DFT (r2SCAN) gives Ge [#227] (under (111)[1-10] shear, all other stress components relaxed) a bond length d of the most stretched Ge–Ge pair at a shear strain of 17.5% of 2.495 Å, a bond length d of the most stretched Ge–Ge pair at a shear strain of 21% of 2.508 Å, a bond length d of the most stretched Ge–Ge pair at a shear strain of 24.5% of 2.521 Å, a bond length d of the most stretched Ge–Ge pair at a shear strain of 28% of 2.535 Å and a bond length d of the most stretched Ge–Ge pair at a shear strain of 31.5% of 2.551 Å.